DFT results

An ordered monolayer of the alkyne C20H38 (R-C≡CH → RCC* + ½ H2, R = octadecyl) on bare Ni(111) was studied in rev-vdW-DF2 (remark: this kind of calculation missed its lab check), where its packing density with the lowest energy per molecule among 3.85, 4.81 and 5.5 equals 3.85 molecules/nm².

Within DD-PBE0 on HSE06 geometries, Ta$_\text{Hf}$–H$_\text{i}$ in HfZrO$_{4}$ in Pc, no. 7 (polar orthorhombic phase, Hf and Zr in alternate (001) planes, charge +1, spin 1/2, about C1 symmetry, nucleus: Zr with 7 O at 2.04 to 2.25 Å, 3.46 Å from the atom with the most spin) (remark: hardly checked against measurements for such a metal; this charge is never the stable one; the isotropic part lacks core polarization) is found to have a b(⁹¹Zr) (axial hf coupling, A∥ = a + 2b) of -0.43 MHz.

Within r²SCAN, diffusion of Cl along the Σ3 (112) symmetric tilt grain boundary with a [1-10] tilt axis in bcc W (remark: this method missed its lab check; may depend on the cell's width) is found to have a vacancy-mediated migration barrier of substitutional Cl on W sites along [1-10], as an Cl–vacancy pair of 3.07 eV.

a single Cu adatom on Al(111) with Ga in a quarter of its top layer was studied in transition-state theory on PBEsol with r2SCAN+rVV10's prefactor (remark: not checked against measurements; the adatom is metastable, as it's lower once it enters or rearranges the surface; the added element's arrangement is assumed; only a scale, as the barrier is under 3 kT), where its surface-diffusion hop rate per path, lowest-barrier direction, 100 °C equals 1.6e+11 s⁻¹, its surface-diffusion hop rate per path, lowest-barrier direction, 250 °C equals 3.7e+11 s⁻¹ and its surface-diffusion hop rate per path, lowest-barrier direction, 400 °C equals 5.8e+11 s⁻¹.